Calculated properties

At the DD-r2SCAN level, yttrium incorporated on the indium sublattice in bixbyite indium sesquioxide (Ia-3) (indium site having 6 oxygen neighbours, mean distance 2.19 Å, excess of spin-up over spin-down worth 1 μB at charge +1 and 0 μB at charge 0) (remark: the host also self-traps holes; such values missed their lab check) shows a vertical photoionisation energy for hole release from charge state +1 of 1.97 eV.